Computed values

When Ge (Fd-3m) with V on 3.12% of the Ge sites (1.4×10²¹ cm⁻³) (periodic array of neutral dopants, at the undoped r2SCAN lattice, no spin-orbit coupling, conduction band edge taken at L) is calculated with HSE06 on r2SCAN geometries (remark: not checked against measurements), the shift of the lowest majority-spin component of the split CBM relative to the undoped CBM is 0.022 eV, the spectral weight of the lowest sublevel of the split conduction band edge (majority spin) is 63 %, the shift ΔE of the second-lowest CBM-derived majority-spin level upon doping is 0.543 eV and the majority-spin spectral weight of the second-lowest split conduction-band-edge level is 12 %. We ran HSE06 on r2SCAN geometries on c-SrTiO3:Sn (Pm-3m) with Sn_Ti on 6.25% of Ti sites, 1.0×10²¹ cm⁻³ (periodic dopants in the neutral charge state, lattice vectors of the r2SCAN-relaxed undoped host, spin-orbit effects omitted) (remark: not checked against measurements; forms that distort the whole host were lower) and found that its energy shift on doping of the lowest component of the split conduction band minimum is 0.065 eV, its spectral weight of the lowest level formed by splitting of the conduction band edge E_c is 76 %, its doping-induced shift of the second-lowest level of the split conduction band edge is 0.390 eV and its spectral weight of the second-lowest level of the split conduction band edge is 17 %. When 2H-WSe2 (P63/mmc) with Si on 2.08% of the Se sites (6.7×10²⁰ cm⁻³) (bulk layered crystal, periodic array of neutral dopants, at the undoped r2SCAN+rVV10 lattice, no spin-orbit coupling) is calculated with HSE06 on r2SCAN+rVV10 geometries (remark: not checked against measurements), the energy shift on doping of the lowest component of the split conduction band minimum is -0.062 eV, the spectral weight of the lowest level formed by splitting of the conduction band edge E_c is 32 %, the doping-induced shift of the second-lowest level of the split conduction band edge is 0.036 eV and the spectral weight of the second-lowest level of the split conduction band edge is 55 %. When ZnTe (F-43m) at a substitutional In doping level of 2.8×10²⁰ cm⁻³ (Zn-site dopant fraction x = 1.56%) (periodic impurity array (q = 0), undoped r2SCAN+rVV10 latt. params., w/o SOC) is calculated with TASK on r2SCAN geometries (remark: not checked against measurements; the conduction band edge is ill-defined), the doping-induced energy shift of the lowest sublevel of the split minority-spin conduction band minimum is -0.237 eV, the spectral weight w of the lowest-lying sublevel of the minority-spin conduction-band edge is 20 %, the shift of the second-lowest minority-spin CBM-derived level upon doping is 0.026 eV and the CBM spectral weight in the second lowest of its split levels (minority spin) is 77 %. When magnesium-doped GaAlAs2 (P-4m2) containing 6.8×10²⁰ cm⁻³ of substitutional Mg_Ga (6.25% of that sublattice) (long-range-ordered alloy, regularly spaced neutral dopants, constrained to the pristine r2SCAN cell, no SO coupling) is calculated with HSE06 on r2SCAN geometries (remark: not checked against measurements), the energy shift on doping of the lowest component of the split conduction band minimum is 0.036 eV, the spectral weight of the lowest level formed by splitting of the conduction band edge E_c is 70 %, the doping-induced shift of the second-lowest level of the split conduction band edge is 0.261 eV, the spectral weight of the second-lowest level of the split conduction band edge is 15 %, the energy shift due to doping of the third-lowest-lying level of the split conduction band bottom is 0.588 eV and the third-lowest split CB-edge level spectral weight is 9 %. When CdTe (F-43m) at a substitutional N doping level of 2.3×10²⁰ cm⁻³ (Te-site dopant fraction x = 1.56%) (periodic impurity array (q = 0), undoped r2SCAN+rVV10 latt. params., w/o SOC) is calculated with TASK on r2SCAN geometries (remark: not checked against measurements), the energy shift on doping of the lowest component of the split conduction band minimum is -0.148 eV, the spectral weight of the lowest level formed by splitting of the conduction band edge E_c is 85 %, the doping-induced shift of the second-lowest level of the split conduction band edge is 0.589 eV and the spectral weight of the second-lowest level of the split conduction band edge is 12 %. We ran LAK on r2SCAN geometries on Fd-3m diamond doped to a level of 1.4×10²¹/cm³ by replacing 0.781% of its C with Te (ordered neutral dopants, r2SCAN lattice parameters of the pristine host, site symmetry 3m, spin-orbit coupling neglected) (remark: not checked against measurements; another form is close in energy, and other methods may prefer it; the conduction band edge is ill-defined) and found that its energy shift on doping of the lowest component of the split conduction band minimum is -0.786 eV, its spectral weight of the lowest level formed by splitting of the conduction band edge E_c is 21 %, its doping-induced shift of the second-lowest level of the split conduction band edge is -0.079 eV, its spectral weight of the second-lowest level of the split conduction band edge is 51 %, its energy shift due to doping of the third-lowest-lying level of the split conduction band bottom is 0.119 eV and its third-lowest split CB-edge level spectral weight is 22 %. We ran LAK on r2SCAN geometries on AlSb (F-43m) at a substitutional C doping level of 5.4×10²⁰ cm⁻³ (Al-site dopant fraction x = 3.12%) (periodic impurity array (q = 0), undoped r2SCAN+rVV10 latt. params., w/o SOC) (remark: not checked against measurements) and found that its shift of the lowest majority-spin component of the split CBM relative to the undoped CBM is -0.036 eV, its spectral weight of the lowest sublevel of the split conduction band edge (majority spin) is 69 %, its shift ΔE of the second-lowest CBM-derived majority-spin level upon doping is 0.124 eV and its majority-spin spectral weight of the second-lowest split conduction-band-edge level is 23 %. We ran HSE06 on r2SCAN geometries on InSb (F-43m) at a substitutional N doping level of 9.0×10²⁰ cm⁻³ (Sb-site dopant fraction x = 6.25%) (periodic impurity array (q = 0), undoped r2SCAN+rVV10 latt. params., w/o SOC) (remark: not checked against measurements; the doped cell's gap is inverted; the doped cell is a semimetal) and found that its energy shift on doping of the lowest component of the split conduction band minimum is -0.800 eV, its spectral weight of the lowest level formed by splitting of the conduction band edge E_c is 69 %, its doping-induced shift of the second-lowest level of the split conduction band edge is 1.457 eV and its spectral weight of the second-lowest level of the split conduction band edge is 25 %. We ran TASK on r2SCAN geometries on MgZnO2:Sn (Pmc2₁, No. 26) with Sn substituting for 3.12% of the Zn (6.6×10²⁰ cm⁻³) (long-range-ordered alloy, regularly spaced neutral dopants, constrained to the pristine r2SCAN cell, no SO coupling) (remark: not checked against measurements; the conduction band edge is ill-defined) and found that its energy shift on doping of the lowest component of the split conduction band minimum is -1.751 eV, its spectral weight of the lowest level formed by splitting of the conduction band edge E_c is 17 %, its doping-induced shift of the second-lowest level of the split conduction band edge is 0.233 eV and its spectral weight of the second-lowest level of the split conduction band edge is 81 %. When 2H-MoTe2 (P63/mmc) doped on the Te site to Se/(Se + Te) = 6.25% (1.6×10²¹ cm⁻³) (bulk layered material, ordered neutral dopants, lattice constants fixed at pristine r2SCAN+rVV10 values, SOC neglected) is calculated with TASK on r2SCAN+rVV10 geometries (remark: not checked against measurements; the conduction band edge is ill-defined), the energy shift on doping of the lowest component of the split conduction band minimum is -0.039 eV, the spectral weight of the lowest level formed by splitting of the conduction band edge E_c is 28 %, the doping-induced shift of the second-lowest level of the split conduction band edge is 0.052 eV and the spectral weight of the second-lowest level of the split conduction band edge is 69 %. We ran HSE06 on r2SCAN geometries on rhombohedral InGaZnO4 (R3m) with As substituting for 11.1% of the Ga (1.4×10²¹ dopants per cm³) (crystal with separate Ga and Zn layers, neutral dopants in a periodic supercell, undoped r2SCAN lattice parameters, C_s site symmetry, without SOC) (remark: not checked against measurements; another form is close in energy, and other methods may prefer it; the conduction band edge is ill-defined) and found that its energy shift on doping of the lowest component of the split conduction band minimum is -1.624 eV, its spectral weight of the lowest level formed by splitting of the conduction band edge E_c is 34 %, its doping-induced shift of the second-lowest level of the split conduction band edge is 0.551 eV and its spectral weight of the second-lowest level of the split conduction band edge is 65 %. We ran DFT-r2SCAN on AlP (F-43m) at a substitutional Se doping level of 3.8×10²⁰ cm⁻³ (P-site dopant fraction x = 1.56%) (periodic dopants in the neutral charge state, lattice vectors of the r2SCAN-relaxed undoped host, spin-orbit effects omitted) (remark: not checked against measurements) and found that its energy shift on doping of the lowest component of the split conduction band minimum is -0.098 eV, its spectral weight of the lowest level formed by splitting of the conduction band edge E_c is 33 %, its doping-induced shift of the second-lowest level of the split conduction band edge is 0.005 eV and its spectral weight of the second-lowest level of the split conduction band edge is 67 %. When Zn2SnO4 (P4122) doped to 3.1×10²¹ cm⁻³ with Ge on the Zn sublattice (12.5% of sites) (periodic neutral impurity centers of point group 2, first coordination shell of 4 O, pristine r2SCAN lattice vectors, non-SOC calculation) is calculated with TASK on r2SCAN geometries (remark: not checked against measurements; another form is close in energy, and other methods may prefer it; the conduction band edge is ill-defined), the energy shift on doping of the lowest component of the split conduction band minimum is -1.716 eV, the spectral weight of the lowest level formed by splitting of the conduction band edge E_c is 48 %, the doping-induced shift of the second-lowest level of the split conduction band edge is 0.882 eV and the spectral weight of the second-lowest level of the split conduction band edge is 48 %. We ran TASK on r2SCAN geometries on c-Ge (Fd-3m) containing 1.4×10²¹ Mg atoms per cm³ on lattice sites (3.12 at.%) (non-SOC calculation, ordered array of neutral impurities, host at its undoped r2SCAN lattice constants, conduction band edge defined at L) (remark: not checked against measurements) and found that its energy shift on doping of the lowest component of the split conduction band minimum is 0.085 eV, its spectral weight of the lowest level formed by splitting of the conduction band edge E_c is 70 %, its doping-induced shift of the second-lowest level of the split conduction band edge is 0.590 eV and its spectral weight of the second-lowest level of the split conduction band edge is 11 %. When W-site-doped 2H-WSe2 (P63/mmc) with an atomic ratio Os/(W + Os) of 4.17% (6.7×10²⁰ cm⁻³) (bulk vdW solid, neutral dopant array, undoped-host lattice parameters from r2SCAN+rVV10, site point group mm2, SOC off) is calculated with TASK on r2SCAN+rVV10 geometries (remark: not checked against measurements), the energy shift on doping of the lowest component of the split conduction band minimum is -0.238 eV, the spectral weight of the lowest level formed by splitting of the conduction band edge E_c is 15 %, the doping-induced shift of the second-lowest level of the split conduction band edge is -0.149 eV, the spectral weight of the second-lowest level of the split conduction band edge is 14 %, the energy shift due to doping of the third-lowest-lying level of the split conduction band bottom is -0.022 eV and the third-lowest split CB-edge level spectral weight is 39 %. When MgZnO2 (Pmc21) with Zr on 6.25% of the Zn sites (1.3×10²¹ cm⁻³) (ordered alloy, periodic array of neutral dopants, at the undoped r2SCAN lattice, no spin-orbit coupling) is calculated with HSE06 on r2SCAN geometries (remark: not checked against measurements; the conduction band edge is ill-defined), the energy shift on doping of the lowest component of the split conduction band minimum is -0.764 eV, the spectral weight of the lowest level formed by splitting of the conduction band edge E_c is 58 %, the doping-induced shift of the second-lowest level of the split conduction band edge is 0.904 eV and the spectral weight of the second-lowest level of the split conduction band edge is 36 %. We ran DFT-r2SCAN on SiGe (F-43m) with V on 6.25% of the Si sites (1.5×10²¹ cm⁻³) (ordered alloy, periodic array of neutral dopants, at the undoped r2SCAN lattice, no spin-orbit coupling) (remark: not checked against measurements) and found that its shift of the lowest majority-spin component of the split CBM relative to the undoped CBM is 0.073 eV, its spectral weight of the lowest sublevel of the split conduction band edge (majority spin) is 62 %, its shift ΔE of the second-lowest CBM-derived majority-spin level upon doping is 0.567 eV and its majority-spin spectral weight of the second-lowest split conduction-band-edge level is 24 %.